Simulation summary

1. wolframite-type InVO4, +2% equibiaxial strain in (100): DFT (PBEsol) theoretical VBM–CBM gap 1.53 eV
2. monoclinic Pb2Sn2HgS5 [Cm, no. 8]: hybrid DFT (HSE06) theoretical VBM–CBM gap 1.03 eV
3. tetragonal PtPdGeSi [P4mm, no. 99]: hybrid DFT (HSE06) theoretical VBM–CBM gap 0.00 eV
4. tetragonal Sr2ZrPt3Sb4 [P-4m2, no. 115]: TM theoretical VBM–CBM gap 0.00 eV
5. tetragonal Bi2S3 [P-421c, no. 114]: DFT (r2SCAN) theoretical VBM–CBM gap 1.54 eV [expt.: Bi2S3 (Pnma): band gap 1.3 eV (298 K)]
6. monoclinic Hg8Te3Se5 [Cm, no. 8]: B3LYP theoretical VBM–CBM gap 0.72 eV
7. YAP (YAlO3), +3% equibiaxial strain in (100): hybrid DFT (HSE06) theoretical VBM–CBM gap 7.03 eV
8. monoclinic C31H19N3 [Cc, no. 9]: HSE06+D3(BJ) theoretical VBM–CBM gap 3.11 eV
9. monoclinic Mg2ScMoO6 [C2/m, no. 12]: DFT (r2SCAN) theoretical VBM–CBM gap 0.15 eV
10. trigonal SiBi4Te7 [P-3m1, no. 164]: LC-ωPBE theoretical VBM–CBM gap 4.64 eV
11. cubic Ni7Mg [Fm-3m, no. 225], -1% equibiaxial strain in (001): WC theoretical VBM–CBM gap 0.00 eV
12. Sr6CTeCl6 [P4/mmm], on the lattice of Ca6CTeCl6: DFT (LDA) theoretical VBM–CBM gap 0.00 eV
13. trigonal ZrSe2O6 [P-3m1, no. 164]: GW (G₀W₀@r2SCAN) theoretical VBM–CBM gap 6.10 eV
14. orthorhombic Ti2W2Co2NiPt [Cmmm, no. 65], +0.5% equibiaxial strain in (001): mBEEF theoretical VBM–CBM gap 0.00 eV
15. hexagonal SrNiO3: evGW@r2SCAN theoretical VBM–CBM gap 4.01 eV
16. orthorhombic MnSe [Cmcm, no. 63], in the TiSe lattice: hybrid DFT (HSE06) theoretical VBM–CBM gap 0.00 eV [expt.: unstrained MnSe (NaCl type, Fm-3m): band gap 2.5 eV]
17. orthorhombic BaCaAl4Se4Te4 [C222, no. 21], uniaxial [010] strain of +1.5%: AM05 theoretical VBM–CBM gap 2.29 eV
18. tetragonal HgAl2Po4 [I-4, no. 82], +1% equibiaxial strain in (001): hybrid DFT (HSE06) theoretical VBM–CBM gap 0.85 eV
19. monoclinic Co10CuNi [Cm, no. 8]: DFT (LDA) theoretical VBM–CBM gap 0.00 eV
20. monoclinic C2H4N2S2 [P21/c, no. 14], 4 GPa: DD-r2SCANH theoretical VBM–CBM gap 3.78 eV
21. Rb2CaMgSb2 [P-4m2]: evGW0@r2SCAN theoretical VBM–CBM gap 2.22 eV
22. orthorhombic GaAl5SbAs5 [Pmm2, no. 25], shear strain of +3% between the [100] and [010] directions: hybrid DFT (HSE06) theoretical VBM–CBM gap 1.61 eV
23. cubic Mg2Sc6O [Fm-3m, no. 225]: HSE12s theoretical VBM–CBM gap 0.00 eV
24. C12H6N2O2S2 [P21/c], at 4 GPa: r2SCAN0 theoretical VBM–CBM gap 2.23 eV